Calculated properties

With PET-OMAD-S (machine-learned potential), we obtain for CdBe5Se6 in P3m1 a lowest zone-centre optic mode frequency (negative when imaginary) of 35.08 cm⁻¹.
Calculations on 12R-PbI2 with optB88-vdW yield a lowest zone-centre optic mode frequency (negative when imaginary) of 17.43 cm⁻¹.
With PBE, we obtain for alpha-BiB3O6 in C2 (+2.25% biaxial strain in the (100) plane, other dimensions held) a lowest zone-centre optic mode frequency (negative when imaginary) of 107.1 cm⁻¹.
Calculations on orthorhombic MoWSe4 in Pmma, no. 51 ((100) plane strained biaxially by +3%) with PBE+D3(BJ) yield a lowest zone-centre optic mode frequency (negative when imaginary) of 26.10 cm⁻¹, a mean high-frequency relative permittivity of 14.15 and a long-wavelength index of refraction (isotropic average) of 3.761.